Computed values

1. a-InGaZnO4 at a low density of 5.53 g/cm³, O atom (bonded to 1 Ga and 3 Zn; 3.12 Å from the defect) at interstitial H (charge -1; as a hydroxyl; nearest metals Zn at 2.4 Å, Zn at 2.5 Å, Zn at 2.7 Å, In at 3.2 Å and Ga at 3.3 Å): DFT-r2SCAN (remark: not checked against measurements; a learned potential made the glass; it may ionize in a larger cell; metals trap two of the electrons, and in HSE06 such forms are almost never as stable as charge +1; includes a lasting rearrangement of the glass; without the cell's charged background, about 0.2 eV higher per unit of positive charge; with the core hole its sign may differ) O 1s BE shift (initial state only) vs. mean O BE of the defect-free film 0.16 eV, change in the atom's initial-state O 1s binding energy on introducing the defect -0.33 eV
2. non-crystalline In–Ga–Zn oxide with [In]:[Ga]:[Zn] = 1:3:2, O atom (neighbours Ga at 1.85 Å (which has 4 O), Ga at 1.93 Å (4 O), Zn at 1.97 Å (4 O); 3.58 Å from the defect) at an O vacancy holding one H (charge -1; as H on metal; the missing O was bonded to 2 In and 1 Ga; nearest metals Ga at 1.8 Å, In at 1.8 Å, In at 2.0 Å, Ga at 3.2 Å and Ga at 3.2 Å): DFT-r2SCAN (remark: not checked against measurements; a learned potential made the glass; it may ionize in a larger cell; metals trap two of the electrons, and in HSE06 such forms are almost never as stable as charge +1; without the cell's charged background, about 0.2 eV higher per unit of positive charge; with the core hole its sign may differ) O 1s BE shift (initial state only) vs. mean O BE of the defect-free film 0.36 eV, change in the atom's initial-state O 1s binding energy on introducing the defect -0.62 eV
3. amorphous Ga2O3, O atom (bonded to 3 Ga; to 4 Ga without the defect; 3.91 Å from the defect) at an O vacancy holding one H (charge -1; as H on metal; the missing O was bonded to 4 Ga; nearest metals Ga at 1.2 Å, Ga at 1.5 Å, Ga at 3.2 Å, Ga at 3.4 Å and Ga at 3.4 Å): DFT-r2SCAN (remark: not checked against measurements; a learned potential made the glass; metals trap two of the electrons, and in HSE06 such forms are almost never as stable as charge +1; without the cell's charged background, about 0.2 eV higher per unit of positive charge; with the core hole its sign may differ) O 1s BE shift (initial state only) vs. mean O BE of the defect-free film 0.06 eV, change in the atom's initial-state O 1s binding energy on introducing the defect -0.25 eV
4. a-GaZnO (Ga:Zn = 5:1), O atom (bonded to 2 Ga and 1 Zn; 3.64 Å from the defect) at interstitial H (charge -1; as a hydroxyl; nearest metals Ga at 2.3 Å, Zn at 2.8 Å, Ga at 3.0 Å, Ga at 3.1 Å and Ga at 3.1 Å): DFT-r2SCAN (remark: not checked against measurements; a learned potential made the glass; metals trap two of the electrons, and in HSE06 such forms are almost never as stable as charge +1; without the cell's charged background, about 0.2 eV higher per unit of positive charge; with the core hole its sign may differ) O 1s BE shift (initial state only) vs. mean O BE of the defect-free film 0.09 eV, change in the atom's initial-state O 1s binding energy on introducing the defect -0.20 eV
5. non-crystalline In–Ga–Zn oxide with [In]:[Ga]:[Zn] = 5:1:6, O atom (neighbours Zn at 1.94 Å (which has 4 O), Zn at 2.01 Å (5 O), Zn at 2.04 Å (4 O), In at 2.05 Å (4 O)), quenched sample no. 4, free of defects: DFT-r2SCAN (remark: not checked against measurements; a learned potential made the glass) O 1s BE shift (initial state only) vs. mean O BE of the defect-free film 0.13 eV
6. non-crystalline In–Ga–Zn oxide with [In]:[Ga]:[Zn] = 1:1:4, O atom (bonded to 1 In, 1 Ga and 1 Zn; 3.04 Å from the defect) at an O vacancy (charge +2; the missing O was bonded to 1 In, 1 Ga and 1 Zn; nearest metals In at 2.2 Å, Zn at 2.3 Å, Ga at 2.8 Å, Zn at 3.1 Å and Zn at 3.4 Å): DFT-r2SCAN (remark: not checked against measurements; a learned potential made the glass; without the cell's charged background, about 0.2 eV higher per unit of positive charge; with the core hole its sign may differ) O 1s BE shift (initial state only) vs. mean O BE of the defect-free film 0.20 eV, change in the atom's initial-state O 1s binding energy on introducing the defect 0.12 eV
7. a-InZnO (In:Zn = 1:5), O atom (bonded to 3 In and 1 Zn; 3.73 Å from the defect) at interstitial H (charge -1; as a hydroxyl; nearest metals Zn at 2.4 Å, Zn at 2.5 Å, Zn at 2.5 Å, Zn at 2.5 Å and Zn at 2.6 Å): DFT-r2SCAN (remark: not checked against measurements; a learned potential made the glass; it may ionize in a larger cell; metals trap two of the electrons, and in HSE06 such forms are almost never as stable as charge +1; without the cell's charged background, about 0.2 eV higher per unit of positive charge; with the core hole its sign may differ) O 1s BE shift (initial state only) vs. mean O BE of the defect-free film -0.01 eV, change in the atom's initial-state O 1s binding energy on introducing the defect -0.01 eV
8. amorphous In-Zn oxide (In:Zn = 2:1), O atom (bonded to 3 In and 1 Zn; 3.54 Å from the defect) at an O vacancy holding one H (charge -1; as H on metal; the missing O was bonded to 3 In and 1 Zn; nearest metals In at 1.8 Å, In at 2.0 Å, Zn at 2.1 Å, In at 3.2 Å and In at 3.4 Å): DFT-r2SCAN (remark: not checked against measurements; a learned potential made the glass; it may ionize in a larger cell; metals trap two of the electrons, and in HSE06 such forms are almost never as stable as charge +1; includes a lasting rearrangement of the glass; without the cell's charged background, about 0.2 eV higher per unit of positive charge; with the core hole its sign may differ) O 1s BE shift (initial state only) vs. mean O BE of the defect-free film -0.20 eV, change in the atom's initial-state O 1s binding energy on introducing the defect -0.20 eV